With HSE06, we obtain for a neutral Cu vacancy in Sn3CuAu2 (#149) (36-atom supercell) a density of states within about 0.4 eV of the Fermi level of 0.332 states/eV per atom.
Calculations on Fe substituting for Ta (7-fold site) in Ta3B4 (Immm) (1 in 15) with PBEsol yield a density of states within about 0.4 eV of the Fermi level of 0.290 states/eV per atom, a spin polarisation near the Fermi level of -11.23 %, a net spin moment of the cell of 2.429 μB and a largest spin moment on one atom of 1.960 μB.
Calculations on AlInScY (#99) with PBEsol yield a density of states within about 0.4 eV of the Fermi level of 0.603 states/eV per atom.
Calculations on a neutral Mo vacancy (next to 3 C and 3 N) in NbMo3C2N2 (P-6m2) (32-atom cell) with PBEsol yield a density of states within about 0.4 eV of the Fermi level of 0.371 states/eV per atom.
With r2SCAN, we obtain for C on the Ge site (site 1 of 6) in SnGe6Si (#160) (1 of 24 replaced) a density of states within about 0.4 eV of the Fermi level of 0.066 states/eV per atom.
Calculations on Fe on the Cu site (next to 7 Cu, 2 Ni and 3 Zn) in Zn4Cu7Ni (#2) (1 of 14 replaced) with r2SCAN+rVV10 yield a density of states within about 0.4 eV of the Fermi level of 0.346 states/eV per atom, a spin polarisation near the Fermi level of -16.05 %, a net spin moment of the cell of 3.616 μB and a largest spin moment on one atom of 3.063 μB.
With BEEF-vdW, we obtain for Ta2FeIr2NiZn2 (P-4m2) a density of states within about 0.4 eV of the Fermi level of 0.472 states/eV per atom.
With r2SCAN, we obtain for a neutral Zr vacancy in ZrLa3O (#221) (40-atom supercell) a density of states within about 0.4 eV of the Fermi level of 0.964 states/eV per atom.
Calculations on Ca on the Mg site in Ag4Mg2Ba (#139) (1 of 8 replaced) with PBEsol yield a density of states within about 0.4 eV of the Fermi level of 0.396 states/eV per atom.
Calculations on Zr on the Ti site in Cu2Ti (#191) (1 of 9 replaced) with vdW-DF3-opt1 yield a density of states within about 0.4 eV of the Fermi level of 0.688 states/eV per atom.
With HSE06, we obtain for a neutral Nb vacancy (site 2 of 5) in RhNb14Ta (#123) (32-atom supercell) a density of states within about 0.4 eV of the Fermi level of 0.840 states/eV per atom.
With HSE06, we obtain for a neutral Ag-on-Ga antisite in SrAg2GaSn (Imm2) (25-atom cell) a density of states within about 0.4 eV of the Fermi level of 0.349 states/eV per atom.